| formula | symmetry | theory | result |
|---|---|---|---|
| Ag3Al6Ga2 | R-3m, No. 166 | r2SCAN meta-GGA | bulk elastic modulus 91 GPa |
| Al2MoV5 | I4/mmm, No. 139 | r2SCAN meta-GGA | reflectivity at 450 nm 55 %; reflectivity at 550 nm 56 %; reflectivity at 633 nm 64 %; reflectivity at 650 nm 63 % |